DFT results

According to r2SCAN, Al6 Ca1 Pd2 Sr1 [Amm2, no. 38] has an E_f of -0.6 eV/atom.
At the LDA level, Al1 S1 Te1 [P2_1/c, no. 14] (remark: doubtful: it includes the strain energy of another functional's geometry) shows an E_f of -0.8 eV/atom.